DFT results

Compound	Theory	Remark	hop frequency per pathway in the second easiest direction at 25 °C [s⁻¹]	hop frequency per pathway in the second easiest direction at 100 °C [s⁻¹]	hop frequency per pathway in the second easiest direction at 250 °C [s⁻¹]	hop frequency per pathway in the second easiest direction at 400 °C [s⁻¹]
one In atom on the otherwise adsorbate-free, distorted (100) surface of cubic TaN	transition-state theory on RPBE with rev-vdW-DF2's prefactor	the same calculation in r2SCAN+rVV10 missed its lab check on barriers; a soft, vacancy-free slab, unlike the real crystal	1.8e+06	2.7e+07	6e+08	3.3e+09
isolated Zn adatom on Mo(211)	transition-state theory on PBEsol with r²SCAN+rVV10's prefactor	the same calculation in r2SCAN+rVV10 missed its lab check on barriers	3.2e-06	0.015	220	45000
a single Al adatom on Cu(110) under 1.5% of biaxial compression	transition-state theory on r²SCAN+rVV10	not checked against measurements	1.2e-07	0.0011	36	12000
isolated B adatom on Ru(10-10)	transition-state theory on RPBE with PBEsol's prefactor	the same calculation in r2SCAN+rVV10 missed its lab check on barriers; the program warned about an electronic state; the slab's magnetism may be an artefact	0.00014	0.33	2300	310000
isolated Pt adatom on W(100)	transition-state theory on r²SCAN+rVV10	this method missed its lab check on barriers; the slab's magnetism may be an artefact	0.0015	1.6	4300	350000
a single In adatom on Rh(110)	transition-state theory on r²SCAN+rVV10 with PBEsol's prefactor	this method missed its lab check on barriers; the slab's magnetism may be an artefact	9.1e-06	0.030	310	53000